Computed values

ScSe2 (space group C2/m) by AMSET without the carriers' screening of phonons (r2SCAN's bands fitted to HSE06's, with spin-orbit coupling) → POP share of the total electron scattering rate at 900 K (pure crystal) 98 %, AMSET peak σS² along the most favourable axis divided by σS² along the least favourable axis at equal n-type doping and 900 K 3.5, peak n-type thermoelectric power factor S²σ at 900 K along the most favorable axis, from AMSET 25.2 μW/(cm K²), electrical conductivity σ calculated with AMSET for 10¹⁹ cm⁻³ electron doping at 900 K 20 S/cm, AMSET-calculated mobility at 900 K for an electron concentration of 10¹⁹ cm⁻³ 13 cm² V⁻¹ s⁻¹
Cu4CdZnO8 (space group I-4m2) by AMSET without the carriers' screening of phonons (r2SCAN's bands fitted to HSE06's, with spin-orbit coupling) → POP share of the total electron scattering rate at 900 K (pure crystal) 91 %, AMSET peak σS² along the most favourable axis divided by σS² along the least favourable axis at equal n-type doping and 900 K 194.8, peak n-type thermoelectric power factor S²σ at 900 K along the most favorable axis, from AMSET 24.1 μW/(cm K²), electrical conductivity σ calculated with AMSET for 10¹⁹ cm⁻³ electron doping at 900 K 5 S/cm, AMSET-calculated mobility at 900 K for an electron concentration of 10¹⁹ cm⁻³ 3 cm² V⁻¹ s⁻¹
TlCuHfS3 (space group Pnma) by AMSET without the carriers' screening of phonons (r2SCAN's bands fitted to HSE06's, with spin-orbit coupling) → POP share of the total electron scattering rate at 900 K (pure crystal) 97 %, AMSET peak σS² along the most favourable axis divided by σS² along the least favourable axis at equal n-type doping and 900 K 18.0, peak n-type thermoelectric power factor S²σ at 900 K along the most favorable axis, from AMSET 21.1 μW/(cm K²), electrical conductivity σ calculated with AMSET for 10¹⁹ cm⁻³ electron doping at 900 K 5 S/cm, AMSET-calculated mobility at 900 K for an electron concentration of 10¹⁹ cm⁻³ 3 cm² V⁻¹ s⁻¹
MoO3 (space group R3), temperature: 900, carriers: electrons, doping: 19 by r²SCAN → POP share of the total electron scattering rate at 900 K (pure crystal) 86 %, Fröhlich scattering rate for electrons in the pristine material at 900 K 443.2 per ps, electrical conductivity σ calculated with AMSET for 10¹⁹ cm⁻³ electron doping at 900 K 2 S/cm, CBM deformation potential E_def 1.1 eV, ε_inf specified in the AMSET settings 5.2, static dielectric constant εs (AMSET input) 14.9
Bi6TeO12 (space group P-1) by AMSET without the carriers' screening of phonons (r2SCAN's bands fitted to HSE06's, with spin-orbit coupling) → POP share of the total electron scattering rate at 900 K (pure crystal) 97 %, AMSET peak σS² along the most favourable axis divided by σS² along the least favourable axis at equal n-type doping and 900 K 5.0, peak n-type thermoelectric power factor S²σ at 900 K along the most favorable axis, from AMSET 4.8 μW/(cm K²), electrical conductivity σ calculated with AMSET for 10¹⁹ cm⁻³ electron doping at 900 K 3 S/cm, AMSET-calculated mobility at 900 K for an electron concentration of 10¹⁹ cm⁻³ 2 cm² V⁻¹ s⁻¹
β-silver gallium oxide by AMSET without the carriers' screening of phonons (r2SCAN's bands fitted to HSE06's, with spin-orbit coupling) → POP share of the total electron scattering rate at 900 K (pure crystal) 97 %, AMSET peak σS² along the most favourable axis divided by σS² along the least favourable axis at equal n-type doping and 900 K 1.2, peak n-type thermoelectric power factor S²σ at 900 K along the most favorable axis, from AMSET 3.4 μW/(cm K²), electrical conductivity σ calculated with AMSET for 10¹⁹ cm⁻³ electron doping at 900 K 26 S/cm, AMSET-calculated mobility at 900 K for an electron concentration of 10¹⁹ cm⁻³ 16 cm² V⁻¹ s⁻¹
Na2InAlSn4 (space group P2_1), temperature: 900, bands: hse06, carriers: electrons, doping: 19 by AMSET without the carriers' screening of phonons (r2SCAN's bands fitted to HSE06's, with spin-orbit coupling) → POP share of the total electron scattering rate at 900 K (pure crystal) 88 %, Fröhlich scattering rate for electrons in the pristine material at 900 K 35.9 per ps, electrical conductivity σ calculated with AMSET for 10¹⁹ cm⁻³ electron doping at 900 K 249 S/cm, thermoelectric power from AMSET for 10¹⁹ electrons/cm³ at 900 K -348 μV K⁻¹
ZnAs2 (space group P21/c), temperature: 900, bands: hse06, carriers: electrons, doping: 19 by AMSET without the carriers' screening of phonons (r2SCAN's bands fitted to HSE06's, with spin-orbit coupling) → POP share of the total electron scattering rate at 900 K (pure crystal) 87 %, Fröhlich scattering rate for electrons in the pristine material at 900 K 36.2 per ps, electrical conductivity σ calculated with AMSET for 10¹⁹ cm⁻³ electron doping at 900 K 149 S/cm, thermoelectric power from AMSET for 10¹⁹ electrons/cm³ at 900 K -316 μV K⁻¹
Sn2TeSe (space group Pmc21), temperature: 900, bands: hse06, carriers: electrons, doping: 19 by AMSET without the carriers' screening of phonons (r2SCAN's bands fitted to HSE06's, without spin-orbit coupling) → POP share of the total electron scattering rate at 900 K (pure crystal) 78 %, Fröhlich scattering rate for electrons in the pristine material at 900 K 134.4 per ps, thermoelectric power from AMSET for 10¹⁹ electrons/cm³ at 900 K -440 μV K⁻¹